Calculated properties

Crystal & Space group & Case & Functional & Remark & Result \\
\hline
polar orthorhombic (Pca21) ZrO2 with Ge on 6.25% of the cation sites and uncompensated vacancies on 1.56% of the O sites & - & stress-free, one quasi-random Zr30Ge2O63 cell & DFT-HSE06 & not checked against measurements & Hill average of the bulk modulus, K$_{H}$ 187 GPa; shear modulus (Voigt–Reuss–Hill average) 93 GPa \\
monoclinic HfO$_{2}$($\bar{1}$11) hydroxylated to 2.3 bridged and 2.3 terminal OH groups/nm² & - & C atom (in C4H13HfN2O; bonded to 3 H and N; one of 4 alike) of the adsorbed product of the step O-Hf(NMe2)3* + H2O → O-Hf(NMe2)2(OH)* + HNMe2 (earlier: Hf(NMe2)4 binds at O-H and loses NMe2 as HNMe2), surface concentration Γ = 0.76 nm⁻² & PBEsol ΔSCF on r2SCAN+rVV10 geometries & its lab check passed, but had no case like this; the product may have lower forms & C 1s XPS binding energy referred to the vacuum level of the surface before adsorption and calibrated to a single measured peak 290.22 eV \\
clean Cu(111) surface & - & reaction Hf(NMe2)4 → Hf(NMe2)3* + NMe2* (Hf(NMe2)4 = tetrakis(dimethylamido)hafnium) at a full inhibitor layer of HCOOH (bound by HCOOH → CHO2* + ½ H2; 6.7 per nm²), 1.48 nm² periodic slab, gas held at 10 Pa & transition-state theory on optB88-vdW//r2SCAN+rVV10 & not checked against measurements; a lower path may exist; the inhibitors move aside, over an unknown barrier; the product can fall back, so it assumes a further step that takes 1 s; with estimated vibrations & log10 of the net rate per site in s⁻¹ at 150 °C, ignoring competing reactions -3.3; log10 of the net rate per site in s⁻¹ at 250 °C, ignoring competing reactions -6.2; log10 of the net rate per site in s⁻¹ at 350 °C, ignoring competing reactions -8.1 \\
a-InZnO (In:Zn = 1:5) & - & O atom (of a hydroxyl; neighbours Zn at 1.99 Å (which has 4 O), Zn at 2.00 Å (4 O), Zn at 2.08 Å (4 O); H at 0.977 Å; 0.98 Å from the defect) at interstitial H (charge +1; as a hydroxyl; nearest metals Zn at 2.5 Å, Zn at 2.5 Å, Zn at 2.5 Å, Zn at 2.6 Å and Zn at 2.7 Å) & r2SCAN ΔSCF & a learned potential made the glass; without the cell's charged background, about 0.2 eV higher per unit of positive charge & O 1s XPS binding energy shift vs. the mean over O atoms in the defect-free film 1.94 eV \\
the gas-phase dissociative ionization e⁻ + IrO(OH)2 → IrO(OH) + OH⁺ + 2 e⁻ & - & - & PBE0-D3(BJ)//ωB97X-D3(BJ) & not checked against measurements & thermochemical onset at 0 K 16.04 eV \\
InGaZnO$_{4}$ & P2/m & (O$_{\mathrm{i}}$–H$_{\mathrm{i}}$) defect complex, Ga/Zn row ordering, q = +1, O site with d(Ga–O) = 1.94 Å (×1) and d(In–O) = 2.21–2.23 Å (×3) & DFT-r2SCAN & - & Bader charge of one O atom 3.4 Å from the defect center -1.28 e; Bader charge of one O atom 3.5 Å from the defect center -1.30 e; Bader charge of one O atom 4.0 Å from the defect center -1.28 e; Bader charge of one Zn atom 4.1 Å from the defect center 1.31 e; Bader charge of one O atom 4.2 Å from the defect center -1.29 e \\
bare Nb(110) & - & surface Nb atom (bonded to 10 Nb; level with the surface's top heavy atom; one of 16 alike) & r2SCAN ΔSCF on r2SCAN+rVV10 geometries & its lab check passed, but had no case like this & niobium 3d5/2 electron binding energy below the Fermi level after calibration against a single experimental peak 202.59 eV; Nb 3d5/2 CLS relative to the substrate component 0.33 eV; ΔBE_initial(Nb 3d5/2) vs. substrate peak 0.45 eV; Nb 3d5/2 XPS shift due to final-state effects, measured from the substrate's own peak -0.12 eV \\
aqueous cleavage of the Si-Si bond of SiH(OH)-SiH2 in the ring SiH(OH)(SiH2)3 (a cluster model of amorphous silicon) by HF2⁻ & - & 3 additional explicit water molecules, 1 M etchant, associative mechanism & ωB97M-V/C-PCM//B3LYP-D4 & this method missed its lab check; the change with temperature is unreliable & per-bond log10 TST rate (rate in s⁻¹) for 1 M etchant at T = 80 °C 4.4 \\
the reaction Ti(CH3)2Cp2* → Ti(CH3)Cp2* + CH3* on Si-terminated C54-TiSi2(111) precovered with 8.8 Si per nm² & - & 1.82 nm² cell & harmonic transition-state theory on RPBE//rev-vdW-DF2 & the search may have missed a lower arrangement of the layer; may be too fast, as any rise to the separated fragments isn't counted & log10 of the reaction probability per incident gas molecule at 300 °C -9.2 \\
polar orthorhombic (Pca21) HfO2 with uncompensated vacancies on 3.12% of the O sites & - & (111) film at -2% biaxial strain, Hf32O62 cell, single domain, axis 1 the long one and 3 along the polarization as counted from fluorite & DFT-PBEsol & not checked against measurements & piezoelectric stress coefficient e$_{33}$ -2.00 C m⁻²; piezoelectric stress coefficient e$_{31}$ -1.09 C m⁻²; piezoelectric stress coefficient e$_{32}$ -1.46 C m⁻²; piezoelectric stress coefficient e$_{15}$ -0.09 C m⁻²; piezoelectric stress coefficient e$_{24}$ 0.75 C m⁻² \\
W$_{2}$C & P$\bar{3}$1m & H$_{\mathrm{i}}$, in equilibrium with H$_{2}$ at 1 bar, compound phases excluded & DFT-r2SCAN & not checked against measurements & base-10 logarithm of the solid solubility of hydrogen at 100 °C in atoms per matrix atom -11.2; base-10 logarithm of the solid solubility of hydrogen at 400 °C in atoms per matrix atom -7.6; base-10 logarithm of the solid solubility of hydrogen at 800 °C in atoms per matrix atom -5.9 \\
MnP-type WP & Pnma & r2SCAN structure, axes b < a < c & r2SCAN + Boltzmann transport with a constant mean free path & this method missed its lab check; so anisotropic that a polycrystal's value can lie far from the mean & initial slope dρ_H/dB of the ordinary Hall resistivity for B ∥ a at 295 K (negative if electron-like) -2.84 ×10⁻¹⁰ m³/C; normal Hall coefficient at 295 K (low field along b, negative for n-type conduction) -6.69 ×10⁻¹⁰ m³/C; ordinary weak-field Hall coefficient at 295 K with the field along the c axis (negative for electron-like carriers) 2.98 ×10⁻¹⁰ m³/C; direction-averaged initial slope dρ_H/dB of the ordinary Hall resistivity at 295 K (negative if electron-like) -2.19 ×10⁻¹⁰ m³/C \\
5-layer stack of MoS2 in AbA CaC AbA BcB CbC stacking & - & sites labeled bottom to top, uppercase for anions and lowercase for cations & rev-vdW-DF2 with spin-orbit coupling & not checked against measurements & mean electrostatic potential at the atomic positions in layer 2 referenced to that in layer 1 (bottom layer counted first) 70.0 mV; mean electrostatic potential at the atomic positions in layer 3 referenced to that in layer 2 (bottom layer counted first) -61.7 mV; mean electrostatic potential at the atomic positions in layer 4 referenced to that in layer 3 (bottom layer counted first) -63.3 mV; mean electrostatic potential at the atomic positions in layer 5 referenced to that in layer 4 (bottom layer counted first) -10.3 mV \\
reaction Al(CH3CH(CH2)CH3)3Cl* + Ni(tmeda)Cl* → Ni(CH3CH(CH2)CH3)(tmeda)Cl* + Al(CH3CH(CH2)CH3)2Cl* on Al/Ni-terminated NiAl(110) & - & tmeda: tetramethylethylenediamine & harmonic transition-state theory on RPBE//rev-vdW-DF2 & only an estimate, as no saddle converged; further bonds break past the saddle & log10 of the forward rate constant in s⁻¹ at 200 °C, per site at unit coverages -12.0; log10 of the forward rate constant in s⁻¹ at 300 °C, per site at unit coverages -7.5; log10 of the forward rate constant in s⁻¹ at 400 °C, per site at unit coverages -4.3; log10 of the site-normalized backward rate constant in s⁻¹ at unit coverages, 300 °C -8.5 \\
GaN(0001), with OH on three in four of the top Ga atoms and H2O on the rest & - & etch step *Ga + *OH + HCl(g) → *Ga-Cl + H2O(g) (HCl turning OH into H2O), 1.05 nm² cell & r2SCAN+rVV10 & not checked against measurements; the polar slab has an unscreened field; the surface is metastable, as it has a lower form & overall reaction energy at the most favorable site found, separated reactants to separated products -0.61 eV \\
fluorine-functionalized amorphous SiO$_{2}$ at a coverage of 4.1 F/nm² & - & MoCl5 adsorbed, 1.45 nm² periodic slab model & transition-state theory on r2SCAN+rVV10 & not checked against measurements; one patch of a glass that a learned potential made; the slab has a lower form & E$_{a}$(molecular desorption, 250 °C) in the Arrhenius rate law 0.56 eV; log10 of the frequency factor for molecular desorption in s⁻¹ at 250 °C 17.2; common logarithm of k$_{des}$ in s⁻¹ for the molecularly adsorbed species leaving intact at 150 °C 10.5; common logarithm of k$_{des}$ in s⁻¹ for the molecularly adsorbed species leaving intact at 250 °C 11.8; common logarithm of k$_{des}$ in s⁻¹ for the molecularly adsorbed species leaving intact at 350 °C 12.7 \\
Ru_i in amorphous In$_{2}$O$_{3}$ & - & averaged over the lowest-energy site in each cell & PBEsol on r2SCAN geometries & not checked against measurements; a learned potential made the glass; charge or spin leaves the guest in some cells; an electronic state is unsure; a charge between them is left out, as it didn't stay on the guest; inside a band & trap level E$_{t}$ − E$_{v}$ (0/4+) 0.93 eV \\
gaseous pyrrolidine & - & - & binary-encounter-Bethe (BEB) theory on Hartree-Fock orbitals with an ωB97M-V threshold & not checked against measurements & electron energy at the ionization cross section maximum 77 eV \\
Al$_{2}$O$_{3}$ (amorphous, bare surface) & - & surface Al atom (bonded to 5 O; 2.2 Å below the surface's top heavy atom) & PBEsol ΔSCF on r2SCAN+rVV10 geometries & one small patch, and a learned potential made the glass; its calibration, in a metal, may not carry over & Al 2p3/2 core ionization energy (vacuum-level reference, calibrated using one measured peak) 80.13 eV \\
wurtzite Al$_{0.67}$Sc$_{0.33}$N alloyed with Ga at 16.7% of the cation sites & - & (0001) epitaxial film, -1% biaxial strain, alloy modeled by one Al$_{24}$Sc$_{16}$Ga$_{8}$N$_{48}$ SQS & r2SCAN+rVV10 & - & average Bader charge of Al 2.49 e; average Bader charge of Sc 1.88 e; average Bader charge of Ga 1.64 e; average Bader charge of N -2.15 e \\
gas-phase reaction MgCl(SH) → MgCl + SH & - & - & a collision-limit estimate on r2SCAN-D4//PBE0-D3(BJ) & not checked against measurements & log₁₀ of the upper-bound high-pressure-limit rate coefficient in s⁻¹ at 200 °C -20.3; log₁₀ of the upper-bound high-pressure-limit rate coefficient in s⁻¹ at 300 °C -13.8; log₁₀ of the upper-bound high-pressure-limit rate coefficient in s⁻¹ at 400 °C -9.3 \\
an isolated pair of neutral O and La atoms & - & lowest electronic state found, relative to the separate atoms & scalar-relativistic MP2 & not checked against measurements; the basis may hold a barely bound electron too tightly & interatomic potential energy U(r) at r = 0.35 Å 2293.8 eV \\
Al at the Rh(111)/β-Si$_{3}$N$_{4}$(0001) coincidence interface & - & Rh-site substitutional solute 0.8 Å off the interface plane, 1 solute per 1.56 nm², 25:3 surface-cell ratio, 30° in-plane rotation, Si$_{3}$N$_{4}$ under 2% and 2% strain & DFT-r2SCAN & not checked against measurements; an idealized interface, with no sites tried inside the Si3N4 & ΔE$_{seg}$ (bulk Rh substitutional reference, negative = exothermic segregation) -0.28 eV \\
SiHF$_{3}$ adsorbed on CsCl-type RuSi(110) with Ru/Si termination & - & - & optB88-vdW//rev-vdW-DF2 & the same calculation in rev-vdW-DF2 missed its lab check; a pose with a barely broken bond is lower; some starts fell apart, so it may be short-lived & adsorption energy (negative values indicate binding) -0.27 eV; ΔE$_{f}$ (vs. HF(g), SiH$_{4}$(g), H$_{2}$(g)) -4.34 eV \\